## cubic Ca (100) on a tetragonal TaMoN (001) substrate
r2SCAN+rVV10 results
work of separation: 1.24 J/m²
shortest distance across: 2.41 Å
contact potential: 0.10 eV

## hexagonal Dy (0001) on an α2-Ti$_3$Al (0001) substrate
r2SCAN+rVV10 results
work of separation: 3.02 J/m²
shortest distance across: 2.88 Å
contact potential: -1.10 eV

## tetragonal YB$_4$ (100) on a tetragonal AgInS$_2$ (101) substrate
r2SCAN+rVV10 results
remark: this method failed a lab check: work of separation
work of separation: 1.98 J/m²

## Fm-3m LaMg3(100) on Pm-3m YPd3(100)
r2SCAN+rVV10 results
work of separation: 3.29 J/m²
shortest distance across: 2.49 Å
contact potential: -1.54 eV

## C2/m NbTe2(20-1) on Fm-3m TaC(100)
r2SCAN+rVV10 results
work of separation: 1.05 J/m²
shortest distance across: 2.95 Å
contact potential: 1.30 eV

## F-43m GaP(110) on Fd-3m Si(110), fit 2
r2SCAN+rVV10 results
work of separation: 2.05 J/m²
shortest distance across: 2.29 Å
interface dipole: -0.19 eV

## rhombohedral TlBiS$_2$ (0001) on a hexagonal WS$_2$ (0001) substrate
r2SCAN+rVV10 results
work of separation: 0.21 J/m²
shortest distance across: 3.32 Å
interface dipole: -0.18 eV

## Ni(001) on HfGeO4(112) (scheelite structure)
r2SCAN+rVV10 results
remark: this method failed a lab check: a work of adhesion's change between two substrates
work of separation: 2.08 J/m²
work of adhesion (at most twice the metal's surface energy): 2.08 J/m²
contact angle: 107 degrees